First-principles data

At the PBE+D3(BJ) level, Al2BrCl2P (space group P2/m, #10) (sheared by +1.5% between the [001] and [010] axes) shows an average high-frequency dielectric constant of 3.856. According to HSE03, AlAs2B (space group P3m1, #156) (at the lattice parameters of GaBAs2) has a computed smallest valence-to-conduction band gap at the same k-point of 0.700 eV. According to DFT-LDA, TlGaSe2 (thallium gallium diselenide) (space group I4/mcm, #140) has a B0 of 39 GPa. According to DFT (r2SCAN), InTe (space group I4/mcm) (+3% biaxial strain in the (001) plane) (remark: without LO-TO splitting) has a highest-frequency Γ mode without LO–TO splitting of 186 1/cm.